DFT results

With r²SCAN, we obtain for a freestanding 1.16-nm-thick (100)-oriented thin film of Ir (Fm-3m, no. 225) (thickness: 6 atomic layers, adsorbate: H (ordered, top side only), coverage: 6.7 atoms/nm²) a H height above the topmost atom of the film of 1.16 angstrom and a d_min(H_ads–Ir) of 1.79 angstrom. With GGA-PBEsol, we obtain for tetragonal (P42/nmc) Hf0.5Zr0.5O2 co-doped with Gd on 6.25% and Ga on 6.25% of the cation sites, with compensating vacancies on 3.12% of the O sites (no applied stress, one SQS realization with cell contents Hf14Zr14Gd2Ga2O62) (remark: not checked against measurements) a shortest edge length of the pseudo-cubic unit cell of 5.071 angstrom, a middle pseudocubic lattice parameter of 5.109 angstrom and a longest pseudocubic lattice constant of 5.112 angstrom. Calculations on an O atom (bonded to 1 In, 1 Ga and 1 Zn; 2.85 Å from the defect) at an O vacancy holding one H (charge -1; as H on metal; the missing O was bonded to 2 In and 2 Zn; nearest metals Zn at 2.1 Å, In at 2.2 Å, In at 2.3 Å, Zn at 2.3 Å and Ga at 3.4 Å) in amorphous InGaZnO4 of low density (5.24 g/cm³) with r²SCAN (remark: such values missed their lab check; a learned potential made the glass; it may ionize in a larger cell; metals trap two of the electrons, and in HSE06 such forms are almost never as stable as charge +1) yield an electric quadrupole coupling constant C_Q of the O-17 nucleus of 5.64 MHz and an electric field gradient asymmetry parameter of 0.13. With r2SCAN with a full core hole, we obtain for an O atom (neighbours Ga at 1.92 Å (which has 5 O), Zn at 2.00 Å (4 O), In at 2.04 Å (5 O)) in amorphous InGaZnO_x (In/Ga/Zn molar ratio 2/1/2) (defect-free, melt-quenched sample 2, broadened by 1 eV, energy scale aligned to the experimental peak of ZnO) (remark: not checked against measurements; a learned potential made the glass) an O K-edge absorption cross section at the 1st of 5 peaks of 1.18 Mb, an O K-edge XAS peak cross-section (peak 2 of 5) of 0.48 Mb, an oxygen K-edge X-ray absorption cross section at peak 3 of 5 of 0.50 Mb, an O K-edge XAS peak cross-section (peak 4 of 5) of 0.52 Mb and an O K-edge XAS peak cross-section (peak 5 of 5) of 0.51 Mb. With HSE06+rVV10 on r2SCAN+rVV10 geometries, we obtain for one Ti atom on free-standing graphene with a divacancy whose 4 rim atoms are replaced by O (remark: the same calculation in r2SCAN+rVV10 missed its lab check) a ΔETS for atom permeation, referenced to the gas-phase atom of -1.91 eV and an energy difference between the penetration transition state and an adatom on the pristine sheet, positive if the transition state is higher of -0.57 eV. With GGA-PBEsol, we obtain for hcp-Re symmetric tilt GB, GB plane (22-43), tilt axis [1-100] (remark: the same calculation in r2SCAN missed its lab check; may depend on the cell's size) a grain boundary energy of 1.736 J/m2. With ωB97M-V//ωB97X-D3(BJ), we obtain for the gas-phase dissociation GaEt2Cl⁺ → GaEtCl⁺ + C2H5 (remark: not checked against measurements) an energy change on dissociation at 0 K of 1.04 eV. With PBEsol on rescaled r2SCAN geometries, we obtain for O_i migration in Si2Ti (Cmcm, no. 63) (remark: not checked against measurements; reaching this path from the most stable site may cost more) an activation barrier for 3D migration neglecting zero-point vibrational energy of 1.03 eV and a ZPE-corrected 3D migration barrier (ZPE from r2SCAN) of 1.02 eV. With DD-r2SCAN, we obtain for an interstitial hydrogen atom in ferroelectric orthorhombic HfO2 (total magnetic moment 1 μB for q = 0 and 0 μB for q = -1, metastable configuration at q = 0) (remark: one charge is never the lowest (negative U)) a trap level Et − Ev (0/−1) of 3.02 eV and a trap depth Ec − Et (0/−1) of 3.85 eV. With PBEsol on r2SCAN geometries, we obtain for Bi substituting for Si at an extrinsic stacking fault (ESF) on (111) in CSi (F-43m, no. 216) (charge state +1) (remark: not checked against measurements) a dopant segregation energy at the site closest to the fault plane, taken from the side of the polar fault with the lower dopant energy, negative values meaning segregation is favored of 0.210 eV and a dopant segregation energy at the most favorable site near the fault, taken from the side of the polar fault with the lower dopant energy, negative values meaning segregation is favored of 0.063 eV. With ωB97X-D3(BJ), we obtain for the transition state of the gas-phase protolysis Ir(MeCp)(cod) + HCOOH → Ir(HCOO)(cod) + MeCpH (singlet path; MeCpH: 1-methylcyclopentadiene, cod: 1,5-cyclooctadiene) a magnitude of the imaginary vibrational frequency of 1492 cm-1 and a net charge of the first reactant fragment from Hirshfeld population analysis of 0.05 e. With scalar-relativistic CCSD(T), we obtain for a two-atom system of uncharged Hf and Pb in free space (lowest-energy state found, with respect to the isolated atoms) (remark: not checked against measurements; lacks spin-orbit coupling, which matters here) an interatomic potential energy U(r) at r = 2 Å of 3.414 eV, an interatomic potential energy U(r) at r = 2.2 Å of -0.176 eV and an interatomic potential energy U(r) at r = 2.4 Å of -1.660 eV. Calculations on pyridine adsorbed on bare In0.5Ga0.5As(110) (coverage 0.69 per nm², intact) with r2SCAN+rVV10 (remark: the alloy is an ordered stand-in) yield a shortest adsorbate–surface N–Ga distance of 2.10 angstrom. Calculations on the gas-phase dissociative ionization e⁻ + SnCl2(OEt) → SnCl(OEt)⁺ + Cl + 2 e⁻ with ωB97M-V//ωB97X-D3(BJ) (remark: not checked against measurements) yield a thermochemical onset at 0 K of 10.98 eV. Calculations on a two-atom system of uncharged Fe and Rb in free space (lowest-energy state found, with respect to the isolated atoms) with scalar-relativistic CCSD(T) (remark: not checked against measurements; less sure, as one determinant describes the pair poorly) yield an interatomic potential energy U(r) at r = 1.5 Å of 13.21 eV and an interatomic potential energy U(r) at r = 1.6 Å of 9.052 eV. With GGA-PBEsol, we obtain for an interstitial carbon atom in periclase (MgO) (in the lowest-energy configuration along its migration path) (remark: the supercell may bias an open shell's anisotropy; not checked against measurements) an algebraically smallest eigenvalue of Pij, the elastic dipole tensor, in the 0 charge state (positive if the crystal expands) of 15.1 eV, an intermediate principal elastic dipole component, charge 0 (sign convention: positive = expansive) of 15.1 eV and an elastic dipole tensor, max. principal value (q = 0, > 0 for expansion) of 22.6 eV. Calculations on [RuF3(OH)(H2O)2]⁰(aq) (triplet state, octahedral geometry) with ωB97M-V/SMD//B3LYP-D4 with no outer waters yield an E_HOMO of -10.278 eV, an energy of the lowest unoccupied molecular orbital (which may be diffuse) of -1.408 eV, a continuum solvation free energy ΔG_solv of -162.2 kJ/mol and a magnitude of the dipole moment of 9.96 D. Calculations on Co(CH3CH(CH3)NC(CH2)NCH(CH3)CH3)(iPr-amd) adsorbed on Si-terminated CoSi2(111) (iPr-amd: N,N'-diisopropylacetamidinate) with rev-vdW-DF2 yield a shortest Co-Si distance (adsorbate Co, surface Si) of 2.35 angstrom, a d_min(Co_ads-Co_surf) of 2.40 angstrom, a shortest C-Si distance (adsorbate C, surface Si) of 1.99 angstrom, a shortest N-Si distance (adsorbate N, surface Si) of 1.86 angstrom, a shortest N-Co distance (adsorbate N, surface Co) of 2.12 angstrom and a longest C-C bond length in the adsorbate of 1.54 angstrom. With r2SCAN+rVV10//rev-vdW-DF2, we obtain for the reaction Al(CH3)2(Cp)* → Al(CH3)(Cp)* + CH3* on Al/Sc-terminated Al3Sc(111) (remark: this method puts whole depositions too far uphill) a ΔrE for separately adsorbed species of -0.09 eV. With r2SCAN+rVV10, we obtain for adsorbed H2 on rutile TiO2(110) after chlorination to 2.6 terminal plus 2.6 bridging Cl per nm² (molecular adsorption, coverage 0.87 nm⁻²) a shortest adsorbate–surface H–Ti distance of 2.40 angstrom and a largest change in hydrogen-hydrogen bond length on adsorption of 0.011 angstrom. With r2SCAN + spin-orbit coupling, we obtain for AsBaPt (P213, no. 198) (r2SCAN-relaxed structure) (remark: without dispersion, so weakly bound layers or chains may lie too far apart) a product of bulk resistivity and electron mean free path, ρ₀λ, for constant mean free path of 75.2 ×10⁻¹⁶ Ω m². Calculations on CRe2 (P63/mmc, no. 194) (single-crystalline, (11-20) top surface, I ∥ [1-100], specularity parameter p = 0 at all surfaces) with r2SCAN + a Boltzmann size-effect model (remark: not checked against measurements; its bulk resistivity comes from a calculation that missed its lab check) yield a ρ_film (5 nm, 295 K) of 24.8 micro-ohm cm, a ρ_film (10 nm, 295 K) of 18.4 micro-ohm cm and a ρ_film (20 nm, 295 K) of 14.8 micro-ohm cm. With RPBE on rescaled r2SCAN geometries, we obtain for O trapped at a vacancy in Zr (P63/mmc) (vacancies in equilibrium, under 1 bar of O2, if no compound forms) (remark: not checked against measurements; a site further from the vacancy may bind it more; beyond the dilute limit, so only a formal value) a common logarithm of the equilibrium O-to-host atom ratio in solid solution at 100 °C of 37.6, a common logarithm of the equilibrium O-to-host atom ratio in solid solution at 400 °C of 19.2 and a common logarithm of the equilibrium O-to-host atom ratio in solid solution at 800 °C of 10.7. Calculations on the exchange reaction PtCl2(CO)2(g) + AlH3(g) → PtHCl(CO)2(g) + AlH2Cl(g) with ωB97X-D3(BJ) yield a Pt-H bond length in the first product (bond formed by the reaction) of 1.58 angstrom, a Pt-H Mayer BO (bond formed, product 1) of 0.85, a q_Hirshfeld(Pt) in product 1 of 0.22 e, an Al-Cl bond length in the second product (bond formed by the reaction) of 2.10 angstrom, a Mayer's bond order for the new aluminum-chlorine bond in the second-listed product of 1.18 and an Al Hirshfeld charge (product 2) of 0.52 e.